DFT results

Within PBEsol on HSE06 bands with spin–orbit coupling, wurtzite ZnS (P63mc) (at 8 GPa) is found to have a one-third of the trace of the electron mobility tensor at room temperature of 532.6 cm²/Vs, a basal-plane electron mobility at room temperature of 531.8 cm²/Vs, an electron mobility along the c axis at room temperature of 534.2 cm²/Vs, a directionally averaged hole mobility at room temperature of 58.85 cm²/Vs, a μ$_{h}$,ab (300 K) of 67.57 cm²/Vs and a 300 K hole mobility along the crystallographic c axis of 41.41 cm²/Vs. Measurements on ZnS (cubic, F-43m) at ambient pressure find a hole mobility of 0.001 m²/(V s) (298 K). Measurements on ZnS (phase not stated) at ambient pressure find an electron mobility of 0.014 m²/(V s) (300 K, highest observed), a hole mobility of 10 cm²/(V s) (single crystal, 300 K) and a hole mobility of 10 cm²/(V s) (300 K, high purity). Measurements on ZnS (wurtzite, P63mc) at ambient pressure find an electron mobility of 165 cm²/(V s) (along c, drift mobility). Measurements on ZnS (α, wurtzite, P63mc) at ambient pressure find an electron mobility of 165 cm²/(V s) (in the basal plane).
Within PBEsol on HSE06 bands with spin–orbit coupling, zinc-blende SiC ((110) biaxial strain, ε = +4.5%) is found to have a one-third of the trace of the electron mobility tensor at room temperature of 1416 cm²/Vs, an electron mobility μ$_{n}$ (avg. in strained plane, T = 300 K) of 1455 cm²/Vs, an out-of-plane electron mobility at room temperature under in-plane strain of 1339 cm²/Vs, a directionally averaged hole mobility at room temperature of 355.1 cm²/Vs, a μ$_{h}$ (strain-plane average, 300 K) of 147.5 cm²/Vs and an out-of-plane hole mobility at room temperature (normal to the strain plane) of 770.2 cm²/Vs. When SiC (3C, F-43m) is measured, the hole mobility is 100 cm²/(V s) (298 K, low doping). When unstrained SiC (3C, F-43m) is measured, the electron mobility is 1000 cm²/(V s) (300 K, Hall mobility).
Within PBEsol on HSE06 bands with spin–orbit coupling, zinc-blende Si$_{0.5}$Ge$_{0.5}$ ((001) biaxial strain, ε = +1%) is found to have a one-third of the trace of the electron mobility tensor at room temperature of 1554 cm²/Vs, an electron mobility μ$_{n}$ (avg. in strained plane, T = 300 K) of 2167 cm²/Vs, an out-of-plane electron mobility at room temperature under in-plane strain of 326.4 cm²/Vs, a directionally averaged hole mobility at room temperature of 4904 cm²/Vs, a μ$_{h}$ (strain-plane average, 300 K) of 4245 cm²/Vs and an out-of-plane hole mobility at room temperature (normal to the strain plane) of 6222 cm²/Vs.
wurtzite BP (P6$_{3}$mc) was studied in PBEsol on HSE06 bands with spin–orbit coupling (remark: doubtful), where its one-third of the trace of the electron mobility tensor at room temperature equals 3414 cm²/Vs, its basal-plane electron mobility at room temperature equals 2717 cm²/Vs, its electron mobility along the c axis at room temperature equals 4809 cm²/Vs, its electron mobility μ$_{e}$ in the loading direction at room temperature equals 4809 cm²/Vs, its mean electron mobility transverse to the applied stress at room temperature equals 2717 cm²/Vs and its directionally averaged hole mobility at room temperature equals 1958 cm²/Vs. Measurements on BP (F-43m) find an electron mobility of 40 cm²/(V s) (300 K) and a hole mobility of 500 cm²/(V s) (300 K, drift mobility, purest material). Measurements on BP (zincblende, F-43m) find an electron mobility of 120 cm²/(V s) (300 K, drift mobility).